Simulation summary

hexagonal La2O3, missing La atom, charge -2, spin 1/2, about Cs symmetry, nucleus: La with 7 O at 2.33 to 2.78 Å, 2.78 Å from the atom with the most spin / PBEsol on HSE06 geometries (remark: this charge is never the stable one; the state is in doubt; the isotropic part lacks core polarization) / isotropic ¹³⁹La hyperfine coupling a: -2.39 MHz / axial ¹³⁹La hyperfine coupling b (A∥ = a + 2b): 5.83 MHz